Simulation summary

1. clean TiN(100), reaction [C4H9S]* + ZnEt2 → Et* + [C4H9S]ZnEt (ZnEt2 = diethylzinc) at a full inhibitor layer of butanethiol (bound by BuSH → C4H9S* + ½ H2; 5.6 per nm²), less one molecule per cell,, surface cell area 1.78 nm²: r²SCAN+rVV10 (remark: the reference layer relaxed to a lower form) q_Bader of the reacting Ti atom at the transition state 1.93 e, q_Bader of the reacting S atom at the transition state -0.59 e, q_Bader of the reacting Zn atom at the transition state 0.85 e, q_Bader of the reacting C atom at the transition state -0.50 e